DFT results

- (10-11) AlB2 surface in #191, 6.1 Å slab: optB88-vdW WF 4.53 eV
- Si4C in R-3m, (11-20) surface, 3.5 Å film: r²SCAN (remark: doubtful) WF 4.73 eV
- (110) Hf2Pt2AlSb surface in #122, 4.4 Å slab: GGA-PBEsol WF 4.17 eV
- (010) Sc2HfNiCu2Al3 surface in #38, 17.9 Å slab: HISS WF 3.65 eV
- (100) Pt8Al surface in #139, 12.4 Å slab: r²SCAN WF 5.17 eV
- CrCu8 in I4/mmm, (001) surface, 5.4 Å film: HSE06 WF 4.32 eV
- Ti2TaMo3, (110) film, about 9 Å thick, with W for the outermost Ti: r²SCAN WF 4.72 eV
- Sr2Zn6Ga3, film with its surfaces parallel to the (10-10) planes, thickness: approx. 13 Å, indexing: ordered cell, substitution: Al for outermost Ga: r²SCAN WF 3.35 eV
- (101) CuAl2Se4 surface in #121, 9.5 Å slab: SOGGA WF 5.68 eV
- BaSrPt in P3m1, (11-20) surface, 6.6 Å film: GGA-PBEsol WF 2.59 eV
- (10-10) Y3MnAl3Si2 surface in #189, 17.7 Å slab: HSE06 (remark: not the ground state; doubtful) WF 2.90 eV
- (11-20) La2PtPd surface in #166, 8.4 Å slab: r²SCAN WF 3.21 eV
- L12 PtNi3 in Pm-3m, (111) surface, 8.3 Å film: GGA-PBEsol WF 5.33 eV
- TiRh3, film with its surfaces parallel to the (111) planes, approximately 13 Å thick: GGA-PBEsol WF 4.79 eV
- Ca2YGa6, film with its surfaces parallel to the (10-10) planes, ~13 Å slab cut parallel to {11-20} of the hexagonal parent structure, with Sr occupying the outermost Ca sites: HSE06 WF 3.73 eV
- Zr2VS4Te2 in Cm, sheet, 1 layer: rVV10 (remark: doubtful) WF 5.53 eV
- (110) YFeF6 surface in #225, 8.7 Å slab: GGA-PBEsol WF 6.08 eV
- Li, film with its surfaces parallel to the (0001) planes, roughly 15 Å in thickness, outermost Li sites occupied by Mg: GGA-PBEsol WF 3.94 eV
- (100) InSnBi surface in #107, 5.4 Å slab: SOGGA (remark: doubtful) WF 3.78 eV
- PtAu3 in R-3m, (11-20) surface, 4.3 Å film: HSE06 WF 4.88 eV
- Ru3Ir in Pmmn, (100) surface, 4.3 Å film: r²SCAN WF 5.08 eV
- ZrPtGa2 in Pnma, (001) surface, 14.8 Å film: r2SCAN+SOC WF 4.04 eV
- (010) Ir2MnTe6 surface in #12, 5.9 Å slab: GGA-PBEsol WF 4.83 eV
- MnFe2Ni3 in C2/m, (100) surface, 3.7 Å film: SOGGA WF 4.19 eV
- (10-10) MgNi surface in #194, 8.6 Å slab: r2SCAN+rVV10 WF 3.97 eV
- (10-10) Rh2NiIn3 surface in #164, 3.9 Å slab: WC WF 3.97 eV
- (010) Ta3Mo surface in #11, 9.2 Å slab: HSE06 WF 4.87 eV
- (010) Au3In2Sn surface in #11, 5.8 Å slab: HSE03 WF 4.29 eV
- (110) MnRhNiGa surface in #216, 4.2 Å slab: HSE06 WF 4.35 eV
- (10-11) KRuO3 surface in #166, 13.4 Å slab: AM05 WF 2.87 eV
- (001) NbVMo3 surface in #63, 8.8 Å slab: GGA-PBEsol WF 4.57 eV
- (11-20) Mg2NiSi surface in #194, 10.2 Å slab: MS-PBEl WF 3.98 eV